DFT results

Crystal, Symmetry, Case, Theory, Remark, Result
Ge3RhSr, "I4mm, tetragonal", -, LAK, -, density of states N(E) averaged over approximately EF ± 0.4 eV 0.382 states/eV per atom
CuHfMgNi, "F-43m, cubic", "Co on the Cu site, 1 out of 8", DFT (r2SCAN), -, density of states N(E) averaged over approximately EF ± 0.4 eV 0.595 states/eV per atom
B2GaV5, "I4/mcm, tetragonal", -, BLYP, -, density of states N(E) averaged over approximately EF ± 0.4 eV 0.644 states/eV per atom
CuLuSi, "P63/mmc, hexagonal", -, SOGGA, -, density of states N(E) averaged over approximately EF ± 0.4 eV 0.401 states/eV per atom
Bi2La3Te, "Immm, orthorhombic", "neutral Bi-on-Te antisite defect, supercell of 30 atoms", DFT (PBEsol), -, density of states N(E) averaged over approximately EF ± 0.4 eV 0.388 states/eV per atom
Fe5Co5PtNi, Imm2, -, DFT (r2SCAN), -, density of states N(E) averaged over approximately EF ± 0.4 eV 0.474 states/eV per atom; spin polarization near the Fermi level -47.32 %; largest local magnetic moment (spin contribution) 3.236 μB
Ta3Mo3CN3, P4mm, -, r²SCAN+SOC, -, density of states N(E) averaged over approximately EF ± 0.4 eV 0.380 states/eV per atom
BaMgSr2, "C2/m, monoclinic", "neutral Sr-on-Ba antisite defect, supercell of 32 atoms", DFT (PBEsol), -, density of states N(E) averaged over approximately EF ± 0.4 eV 1.181 states/eV per atom
Mo6NbTi, "P4/mmm, tetragonal", "neutral Ti-on-Nb antisite defect, supercell of 32 atoms", HISS, -, density of states N(E) averaged over approximately EF ± 0.4 eV 0.578 states/eV per atom
Cu5Pt5Y2, "Pmmm, orthorhombic", "neutral Pt-on-Y antisite defect (6-fold site), supercell of 24 atoms", hybrid DFT (HSE06), -, density of states N(E) averaged over approximately EF ± 0.4 eV 0.321 states/eV per atom
Ge2TaZr2, "P4/mbm, tetragonal", "neutral missing Ta atom, supercell of 40 atoms", hybrid DFT (HSE06), -, density of states N(E) averaged over approximately EF ± 0.4 eV 0.390 states/eV per atom
BaGePt, "P213, cubic", "K on the Ba site, 12.5% K-doped", optB88-vdW, -, density of states N(E) averaged over approximately EF ± 0.4 eV 0.373 states/eV per atom
CoV15, "Cmmm, orthorhombic", "neutral missing vanadium atom (site 2 of 7), supercell of 32 atoms", SOGGA, -, density of states N(E) averaged over approximately EF ± 0.4 eV 1.497 states/eV per atom
Au2Zn3, "P-3m1, trigonal", -, r²SCAN+rVV10, -, density of states N(E) averaged over approximately EF ± 0.4 eV 0.318 states/eV per atom
AuNb2V, "P4/mmm, tetragonal", "Ta on the Nb site, 6.25% Ta-doped", hybrid DFT (HSE06), -, density of states N(E) averaged over approximately EF ± 0.4 eV 0.709 states/eV per atom
Pt2Se7TeTi2, "Pm, monoclinic", "Ga on the Pt site (next to 5 Se and 1 Te), 1 out of 4", rVV10, -, density of states N(E) averaged over approximately EF ± 0.4 eV 0.517 states/eV per atom
A15 AlNb3, "Pm-3n, cubic", "Au on the Nb site, 1 out of 24", r²SCAN+rVV10, -, density of states N(E) averaged over approximately EF ± 0.4 eV 0.971 states/eV per atom
AlGa2Te4, "I-42m, tetragonal", -, r²SCAN-L, doubtful: it relaxed to a cell whose proportions differ from the given one's by over 8%, density of states N(E) averaged over approximately EF ± 0.4 eV 0.338 states/eV per atom
AuIn2Ni2, "P3m1, trigonal", "neutral missing Ni atom (next to 4 Au, 4 In and 3 Ni), supercell of 30 atoms", hybrid DFT (HSE06), -, density of states N(E) averaged over approximately EF ± 0.4 eV 0.401 states/eV per atom
WMoRuIr, Pmmm, -, hybrid DFT (HSE06), -, density of states N(E) averaged over approximately EF ± 0.4 eV 0.597 states/eV per atom
CaNi3Si2, P6/mmm, "neutral N interstitial, 36-atom cell", TM, -, density of states N(E) averaged over approximately EF ± 0.4 eV 0.512 states/eV per atom
HfN8Ti5Zr2, "R3m, rhombohedral", -, HISS, -, density of states N(E) averaged over approximately EF ± 0.4 eV 0.302 states/eV per atom
Zr5BSn3, P63/mcm, -, DFT (r2SCAN), -, density of states N(E) averaged over approximately EF ± 0.4 eV 0.580 states/eV per atom
As3Mn7P, "Amm2, orthorhombic", -, DFT (PBEsol), -, density of states N(E) averaged over approximately EF ± 0.4 eV 0.820 states/eV per atom; spin polarization near the Fermi level -18.10 %; largest local magnetic moment (spin contribution) 3.452 μB; mixing energy relative to Mn7P4 and Mn7As4 in the P-6m2 structure 21.9 meV atom⁻¹
GeLaNi, "P63/mmc, hexagonal", -, OFR2, -, density of states N(E) averaged over approximately EF ± 0.4 eV 0.919 states/eV per atom
HfNbO4, "P-421m, tetragonal", "N on the O site (next to 2 Hf and 1 Nb), 1 out of 16", hybrid DFT (HSE06), doubtful: the cell isn't fully relaxed, density of states N(E) averaged over approximately EF ± 0.4 eV 0.265 states/eV per atom
Co3NiPt4, "I4/mmm, tetragonal", "neutral Ni-on-Co antisite defect (next to 4 Ni and 8 Pt), supercell of 32 atoms", DFT (PBEsol), -, density of states N(E) averaged over approximately EF ± 0.4 eV 1.221 states/eV per atom; spin polarization near the Fermi level -45.38 %; total magnetic moment per cell 30.2 μB; largest local magnetic moment (spin contribution) 1.919 μB
AlNb14Ti, "P4/mmm, tetragonal", "neutral missing Nb atom (site 1 of 5), supercell of 32 atoms", HSEsol, -, density of states N(E) averaged over approximately EF ± 0.4 eV 0.956 states/eV per atom
CCl7NSc5, "P-1, triclinic", dopants on mutually distant sites, BLYP, -, density of states N(E) averaged over approximately EF ± 0.4 eV 0.350 states/eV per atom
Ti2MoAl5, P4/mmm, "neutral Ti-on-Al antisite (next to 8 Al and 4 Mo), 32-atom cell", DFT (PBEsol), -, density of states N(E) averaged over approximately EF ± 0.4 eV 0.711 states/eV per atom
FePd2Ni7, P2/m, "In substituting for Pd, 1 in 6", DFT (PBEsol), -, density of states N(E) averaged over approximately EF ± 0.4 eV 1.217 states/eV per atom; spin polarization near the Fermi level -54.94 %; total magnetic moment per cell 21.95 μB; largest local magnetic moment (spin contribution) 2.787 μB
enargite-type Cu3S4Sb, -, "Co on the Cu site (site 1 of 2), 1 out of 12", BEEF-vdW, -, density of states N(E) averaged over approximately EF ± 0.4 eV 0.466 states/eV per atom